In5N2PSb2 in Imm2 by r2SCAN => formation energy from the elements 0.03 eV/atom
CaCu2Zn2B in P4/mmm by PET-OMat-S (machine-learned potential) => formation energy from the elements -0.04 eV/atom
Ta6MoRh in Cmmm by r2SCAN => formation energy from the elements -0.20 eV/atom
LaAg4Zn2 in I4/mmm by HSE06 => formation energy from the elements -0.22 eV/atom
CaCu2InS4 in I-42m by HSE06 => formation energy from the elements -0.83 eV/atom
K4Na3LiS2Se2 in Fmm2 by vdW-DF-cx => formation energy from the elements -1.27 eV/atom
SrCa2SSe2 in Immm by LDA => formation energy from the elements -2.17 eV/atom
W2IrAg in Pmmm by HSE06 (remark: doubtful: it includes the strain energy of another functional's geometry) => formation energy from the elements 0.32 eV/atom